Simulation summary

HSE gives tetragonal Cs2NaAsBrCl5 in I4mm a ρ of 3.351 g/cm3, an avg. NN distance r_NN of 2.793 Å, a lattice constant a of 7.516 Å, a c-axis length of 10.89 Å, an average distance from Br to its 2 nearest neighbors of 2.804 Å and an average distance from Cl to its 2 nearest neighbors of 2.656 Å.
r²SCAN predicts that cubic SnRuGe in F-43m has a ρ of 8.438 g/cm3, an avg. NN distance r_NN of 2.654 Å, a lattice constant a of 6.128 Å and a mean Ru-site bond distance (CN = 8) of 2.654 Å.
r²SCAN predicts that In5Ga2As7 in R3m has a ρ of 5.465 g/cm3, an avg. NN distance r_NN of 2.566 Å, a lattice constant a of 4.232 Å, a c-axis length of 72.74 Å and a mean As-site bond distance (CN = 4) of 2.595 Å.
HSE gives monoclinic MgZn5SSe5 in Cm a ρ of 4.836 g/cm3, an avg. NN distance r_NN of 2.413 Å, a lattice constant a of 7.100 Å, a b of 11.48 Å, a c-axis length of 6.572 Å and a cell angle beta (conventional cell) of 94.29 degrees.
r²SCAN predicts that Ba2Al6BiSb in Amm2 has a ρ of 4.809 g/cm3, an avg. NN distance r_NN of 2.881 Å, a lattice constant a of 6.582 Å, a b of 6.606 Å, a c-axis length of 12.19 Å and an avg. 1NN shell distance (Al site) of 2.967 Å.
r2SCAN+D3(BJ) gives triclinic PCl3 in P-1 a ρ of 2.048 g/cm3, an avg. NN distance r_NN of 2.054 Å, a b of 6.046 Å, a c-axis length of 7.778 Å and a mean Cl-site bond distance (CN = 3) of 2.795 Å.
r²SCAN gives tetragonal Ba2ScO4 in I4/mmm a ρ of 5.510 g/cm3, an avg. NN distance r_NN of 2.254 Å, a lattice constant a of 4.162 Å, a c-axis length of 13.35 Å and a mean Sc-site bond distance (CN = 6) of 2.097 Å.
r2SCAN+D3(BJ) predicts that trigonal ordered HfSe0.75S1.25 in P3m1 has a ρ of 6.553 g/cm3, an avg. NN distance r_NN of 2.570 Å, a lattice constant a of 7.348 Å, a c-axis length of 6.023 Å and a mean Hf-site bond distance (CN = 6) of 2.588 Å.